At the DFT-HSE06 level, a Cl-for-As substitution in Al3InAs4 (P-43m, #215) (an ordered alloy) shows a distance between Cl and its nearest neighbor Al in the +2 charge state of 2.56 Å, an off-center displacement of Cl (charge state +2) of 0.16 Å, a distance between Cl and its nearest neighbor Al in the 0 charge state of 2.34 Å and an off-center displacement of Cl (charge state 0) of 1.08 Å.